Calculated properties

| Compound | Space group | Case | Theory | Remark | Result |
|---|---|---|---|---|---|
| orthorhombic Ru2Si | Pnma | Mn-on-Ru substitution (site 2 of 2), site fraction 1/16 | HSE06 | doubtful: it includes the strain energy of another functional's geometry | substitutional energy 0.3 eV |
| orthorhombic SnGaMg2Sr2 | Pmc2_1 | - | PET-OMat-S (machine-learned potential) | - | V/N 29 Å^3/atom |
| hexagonal AlAuHf(11-20) slab | P-6m2 | film thickness 11.0 Å | MS1 | - | work function Φ 4.5 eV |
| rhombohedral TiZrHf3N5 | R3m | neutral Zr vacancy, cell size N_atoms = 40 | r²SCAN+SOC | - | density of states N(E) averaged over approximately E_F ± 0.4 eV 0.287 states/eV per atom |